First-principles data

According to r2SCAN, Y$_{5}$RuSi$_{2}$ (Pbam) has an electric field gradient V$_{zz}$ at Ru of -14.4 ×10²¹ V/m², an EFG asymmetry (Ru) of 0.52, a Ru NQCC (absolute value) of 160 MHz, a highest pure quadrupole resonance frequency of ruthenium of 45.8 MHz, an electric field gradient V$_{zz}$ at Si of 1.65 ×10²¹ V/m² and an EFG asymmetry (Si) of 0.20.
According to r2SCAN+rVV10, C$_{14}$H$_{13}$BrN$_{2}$PdS (P$\bar{1}$) has a Pd–Br nearest-neighbor distance of 2.44 angstrom.